rhombohedral NiSc7Cl12 (space group R-3, #148), (11-20) facet, Cl-terminated, with Cl and Cl beneath, from the bulk band edges; HSE06; electron affinity 3.21 eV
hexagonal KNbS2 (space group P63/mmc, #194), Cl incorporated on the S sublattice; r2SCAN with HSE06 band edges; zero phonon line (hole capture at charge 0) 0.79 eV; relaxation energy (hole capture at charge 0) 0.26 eV; mean phonon energy (hole capture at charge 0) 23 meV; lower bound on the Huang Rhys factor (hole capture at charge 0) 11.3; classical barrier to nonradiative capture (hole capture at charge 0) 0.27 eV; emission peak if radiative (hole capture at charge 0) 0.53 eV
orthorhombic BaCoOS (space group Cmcm, #63), (010) facet, S-terminated, with Ba beneath; r²SCAN; moment within spheres of topmost atoms (Co) 2.18 μB
orthorhombic MgZnPtO4 (space group Imma, #74), (110) facet, terminated by half a plane of Zn, with 2 O beneath, from the bulk band edges; r²SCAN; electron affinity 4.12 eV
Ge, H in an interstitial position neighboring a B substitutional; HSE06; binding energy (positive if they attract) (Fermi level at the valence band's top) 0.80 eV; binding energy (positive if they attract) (Fermi level at mid-gap) 0.80 eV; binding energy (positive if they attract) (Fermi level at the conduction band's bottom) 0.20 eV; binding energy (positive if they attract) (between neutral defects) 1.47 eV
Ba3In2P4 (space group C2/c), (110) surface, ending in InP over Ba, from the bulk band edges; HSE06; electron affinity 2.05 eV
monoclinic IrSbAs (space group P21/c, #14), C incorporated on the As sublattice, at the chemical potential limit most favorable to the defect; r2SCAN with HSE06 band edges (remark: further charges may be stable); formation energy with Fermi level at valence band top (charge +1) 2.99 eV; formation energy with Fermi level at valence band top (charge 0) 3.48 eV; formation energy with Fermi level at valence band top (charge -1) 3.88 eV
rhombohedral CaSc2TiO6 (space group R3, #146); r2SCAN with HSE06 band edges (remark: only lower bounds); p type limit above valence band 2.04 eV; n type limit below conduction band 0.78 eV
baddeleyite-type HfO2, N incorporated on the O sublattice neighboring N incorporated on the O sublattice; PBE0; transition level above valence band (+4/+3) 1.71 eV; transition level above valence band (+3/+2) 2.47 eV; transition level above valence band (+2/+1) 2.90 eV; transition level above valence band (+1/-2) 3.00 eV
orthorhombic BaSnS3 (space group Pnma, #62), S vacancy, Wyck. 4c, x/a = 0.34, y/b = 0.25, z/c = 0.5; DD-RSH-CAM (remark: further charges may be stable); transition level above valence band (+2/0) 1.52 eV; transition level below conduction band (+2/0) 0.50 eV
monoclinic TaSe3 (space group P21/m, #11), (001) facet, Se-terminated, with Se and Se beneath; r2SCAN+rVV10; work function 5.52 eV
monoclinic TiSnO3 (space group P21/m, #11), O vacancy, atomic position 2e: 0.81, 0.25, 0.33; r2SCAN+rVV10 with HSE06 band edges; emission width at 300 K (electron capture at charge +2) 0.52 eV
monoclinic NiRe2O8 (space group C2/m, #12), (110) facet, terminated by half a plane of O, with half a plane of O and Re beneath; r2SCAN+U+rVV10; surface energy 0.52 J/m²
triclinic KLi3GeO4 (space group P-1, #2), (001) facet, O-terminated, with O and Li beneath, from the bulk band edges; r²SCAN; electron affinity 1.20 eV
monoclinic ZrO2, H incorporated on the O sublattice, atomic position 4e: 0.43, 0.17, 0.66; r2SCAN with HSE06 band edges; unpaired electrons (charge +1) 0.00; unpaired electrons (charge 0) 1; unpaired electrons (charge -1) 0.00
KAl2(PO4)2F·4H2O (space group Pba2); r2SCAN+rVV10; energy above hull 0.0 meV/atom; cohesive energy 4.77 eV/atom; density 2.53 g/cm³ [observed: density = 2.44 g/cm³ (orthorhombic)]